| Compound | Symmetry | Theory | Density of states within about 0.2 eV of the Fermi level [states/eV per atom] |
|---|---|---|---|
| HfZrN | Cmmm | AM05 | 0.463 |